formula	symmetry	system	method	result
Be2 Se2 Te3 Zn3	Cm	-	WC	calculated largest eigenvalue gap in the neighborhood of the Fermi level 0.702 eV; calculated energy gap between occupied and unoccupied states 0.702 eV
Hf1 S8 Sn3	R-3m	sulfur-site phosphorus (next to 3 Sn), 1 in 32	HSE06	calculated largest eigenvalue gap in the neighborhood of the Fermi level 1.107 eV; calculated energy gap between occupied and unoccupied states 1.107 eV; net spin magnetic moment per cell 1 μB; max. atomic spin moment m_s 0.311 μB